In2IrSr (Cmcm), at the r2SCAN equilibrium geometry, lattice constants ordered a < c < b by r2SCAN → average Fermi velocity 6.13 ×10⁵ m/s
single Cu_Rh defect on a site 2.2 Å under the stepped (211) surface of Rh by BEEF-vdW on rescaled rev-vdW-DF2 geometries (remark: the same calculation in rev-vdW-DF2 missed its lab check on pure metals) → energy to replace one rhodium atom with copper using the elemental solids as reservoirs 0.10 eV, segregation energy E_seg with respect to the same type of site at a depth of 4.5 Å (negative if this site is favoured) -0.26 eV
am-InGaZnO4, O atom (neighbours Ga at 1.89 Å (which has 4 O), Zn at 2.04 Å (4 O), In at 2.19 Å (5 O), In at 2.36 Å (6 O)), quenched structure 1, no defects by r2SCAN (remark: not checked against measurements; a learned potential made the glass) → initial-state O 1s core-level binding energy shift relative to the O average in the defect-free film 0.37 eV
LiNi2Sn (Fm-3m) by r2SCAN (remark: not checked against measurements; the lattice has imaginary phonons at 295 K in one or more functionals) → PDOS_Sn-p(EF)/ΣPDOS(EF) 20 %
neutral Li atom interacting with a neutral F atom in vacuum, lowest state found, impact parameter b = 0, vs. Ecm by scalar-relativistic r2SCAN (remark: not checked against measurements) → apsis of the collision at 1 eV 1.027 Å, apsis of the collision at 3 eV 0.984 Å, apsis of the collision at 10 eV 0.880 Å, apsis of the collision at 30 eV 0.717 Å, apsis of the collision at 100 eV 0.460 Å, apsis of the collision at 300 eV 0.2937 Å
neutral V atom interacting with a neutral Rh atom in vacuum, lowest-energy electronic solution found by scalar-relativistic r2SCAN → relative energy E_rel of the second-lowest vs. the lowest electronic configuration found at 1.6 Å 0.61 eV, relative energy E_rel of the second-lowest vs. the lowest electronic configuration found at 1.8 Å 0.56 eV
substitutional Sn at the Al site of the Σ5 (310)[001] symmetric tilt grain boundary in CsCl-type NiAl, one solute per 0.78 nm² of boundary area by r2SCAN (remark: not checked against measurements; the host has moments that may be an artifact) → effect of solute on work of separation, per solute atom, Rice-Wang (positive = cohesion-enhancing, negative = embrittling), without solute rearrangement to other surface sites -0.42 eV, W_sep(segregated) − W_sep(clean), as-cleaved solute position -0.09 J/m2, E_seg^FS (substitutional in bulk NiAl → as-cleaved surface site, negative = bound) -1.30 eV
Zr (zirconium) (P63/mmc), W diffusing by the vacancy mechanism, Zr-site substitutional–vacancy pair, vacancy also on the Zr site by r2SCAN (remark: not checked against measurements) → migration energy in the (001) plane 0.89 eV, upper-bound activation energy for migration in three dimensions 1.08 eV, maximum saddle-point energy of the dopant-moving jumps, with the lowest dopant–vacancy pair as zero 0.89 eV, solute–vacancy binding energy (positive = attractive) 0.20 eV
neutral Ca atom interacting with a neutral Ti atom in vacuum, lowest-energy electronic solution found by scalar-relativistic r2SCAN → ε_HOMO(R = 1.8 Å) -3.00 eV, ε_HOMO(R = 2 Å) -3.23 eV, ε_HOMO(R = 2.2 Å) -3.24 eV, ε_HOMO(R = 2.4 Å) -3.08 eV
hybrid organosilica glass (SiCOH) with CH2 substituted for one in four bridging oxygens (simulation cell Si32C16O48H32), reaction Si-C + H2 → Si-H + H-C of one molecule with one Si-C bond, site selected as typical, Si–C distance 1.86 Å, first shell of 2 O and 2 C for the attacked Si, 2 H and 2 Si for the leaving C, Si–C–neighbor angles 107°, 110°, 115° by transition-state theory on r2SCAN+rVV10 (remark: not checked against measurements; the glass is a bond-switching model; other bonds change too; no tunnelling or back reaction) → log10 of the attempt frequency in s⁻¹ at 25 °C, including the zero-point energy factor 10.9, lg k at 400 °C (rate constant k in s⁻¹, reactant molecule already beside the bond) -11.3, log10 per-bond rate (s⁻¹, equilibrated with 1 bar of gas, 400 °C) -16.0, log10 of the attempt frequency in s⁻¹ at 400 °C, including the zero-point energy factor 10.9, lg k at 900 °C (rate constant k in s⁻¹, reactant molecule already beside the bond) -2.0, log10 per-bond rate (s⁻¹, equilibrated with 1 bar of gas, 900 °C) -6.5
the reactant complex of the gas-phase protolysis RhCl(CO)2 + HN(CH3)2 → Rh(N(CH3)2)(CO)2 + HCl, singlet by ωB97M-V//ωB97X-D3(BJ) (remark: not checked against measurements) → 298 K enthalpy referenced to the isolated reactants -170.8 kJ/mol
In-Ga-Zn oxide (amorphous, 3:2:1 metal atomic ratio), Zn atom (bonded to 4 O; 2.36 Å from the defect) at an O vacancy holding one H (charge -1; as H on metal; the missing O was bonded to 2 In, 1 Ga and 1 Zn; nearest metals Ga at 2.1 Å, In at 2.1 Å, Zn at 2.4 Å, In at 2.5 Å and In at 3.6 Å) by HSE06 on r2SCAN geometries (remark: such values missed their lab check; a learned potential made the glass; metals trap two of the electrons, and in HSE06 such forms are almost never as stable as charge +1; includes a lasting rearrangement of the glass) → ⁶⁷Zn quadrupole coupling C_Q (eQV_zz/h) 18.5 MHz